{"formula": "zinc-blende GaAs", "sg": "F-43m", "case": "(110) surface, 4.0 Å film", "xc": "HSEsol", "theoretical E_gap [eV]": 2.2, "experiment": "bulk GaAs (cubic, F-43m): band gap 1.42 eV (direct)"}
{"formula": "ordered Ta₀.₅Nb₀.₅MoAl₆", "sg": "Pmmm", "case": "tungsten substitutional on molybdenum (W_Mo), sublattice concentration 1/4", "xc": "r2SCAN", "remark": "doubtful: the cells may differ in a second way, such as a distortion that only some of them made, so their differences needn't come from the stated change", "DOS near E_F (about ±0.4 eV) [states/eV per atom]": 0.258}